orthorhombic InMgCuTe3 in #20 | r2SCAN+rVV10 | calculated band gap 0.9 eV
orthorhombic Ti2CaBaO6 in #38 | HSE | calculated band gap 3.7 eV
ZnIn2SnO6 in Ibca | an optimally tuned hybrid with spin-orbit coupling | calculated band gap 3.2 eV
tetragonal CdRb2SiSe4 in #121 | DD-r2SCANH with spin-orbit coupling | calculated band gap 4.0 eV
triclinic Ga7InAg8Se8S8 in #1 | r2SCANh | calculated band gap 1.8 eV
triclinic Ru3TiBa12O28 in #1 | HSE | calculated band gap 0.4 eV
CdPo in F-43m | HSE | calculated band gap 0.1 eV
cubic scandium monogermanide (ScGe) in #225, without spin polarization | r²SCAN | calculated band gap 0.0 eV
monoclinic Hf4CaN6 in #12 | r²SCAN | calculated band gap 1.2 eV
WRh5 in Cmmm | r²SCAN | calculated band gap 0.0 eV
BaGe3 in P63/mmc | r²SCAN | calculated band gap 0.0 eV [measured: band gap = 0 eV (P63/mmc, a metal, no gap)]
monoclinic NbPuO4 in #15 | HSE | calculated band gap 2.9 eV